RPBE gives InB3N4 (P-43m) an average electron effective mass of 0.89 m_e. PET-OMat-S (machine-learned potential) predicts that MoPdSi2 (molybdenum palladium silicide) (P21) has a volume per atom of 14.4 Å³/atom.